Q: What does HSEsol give for a neutral Zn vacancy in ilmenite-type ZnTiO3 (R-3) (40-atom cell)?
A: The calculated widest gap near the Fermi level is 4.136 eV, the calculated gap between filled and empty levels is 0.000 eV, the net spin moment of the cell is 2 μB and the largest spin moment on one atom is 0.261 μB.
In experiments on undoped ZnTiO3 (R-3), the band gap is 3.06 eV.

Task: estimate the PBEsol result for ordered K0.5Na0.5MgAs (Pmm2) (-1.5% biaxial strain in the (100) plane).
Answer: calculated widest gap near the Fermi level 0.972 eV and calculated gap between filled and empty levels 0.972 eV

Q: What does PBEsol give for magnesium replacing manganese in MnTiO3 (R3c) (substituted fraction x = 1/8)?
A: The calculated widest gap near the Fermi level is 0.818 eV and the calculated gap between filled and empty levels is 0.818 eV.

Q: What does LDA give for ordered AlAs0.5P0.5 (P-4m2)?
A: The calculated widest gap near the Fermi level is 1.162 eV and the calculated gap between filled and empty levels is 1.162 eV.

Task: estimate the PBEsol result for zincblende SnC.
Answer: calculated widest gap near the Fermi level 0.810 eV and calculated gap between filled and empty levels 0.810 eV

Task: estimate the PBEsol result for lead replacing aluminum (site 2 of 4) in ordered AlAs0.875Sb0.125 (C2) (substituted fraction x = 1/16) (remark: doubtful: the moment doesn't fit the electron count, so bands are partly filled on this k-mesh).
Answer: calculated widest gap near the Fermi level 0.755 eV and calculated gap between filled and empty levels 0.000 eV

Task: estimate the PW91 result for Si12CN15 (P3).
Answer: calculated widest gap near the Fermi level 3.072 eV and calculated gap between filled and empty levels 1.173 eV

Task: estimate the HSE06@PBE result for a neutral selenium-on-sulfur antisite in ordered WS0.5Se1.5 (P3m1) (24-atom host supercell).
Answer: calculated widest gap near the Fermi level 1.265 eV and calculated gap between filled and empty levels 1.265 eV